DFT results

formula	system	theory	remark	Et − Ev (+1/0), In0.5Ga0.5As [eV]	Et − Ev (+1/-1), In0.5Ga0.5As [eV]	Et − Ev (0/-1), In0.5Ga0.5As [eV]
S_As near the interface of Al2O3 on In0.5Ga0.5As(001) with As termination	4.0 Å into the In0.5Ga0.5As from interface 1, the upper As-terminated (001) face of In0.5Ga0.5As against Al2O3	HISS	one site in one model; one charge is only metastable; the same calculation in HSE06 missed its lab check	1.09	1.09	1.08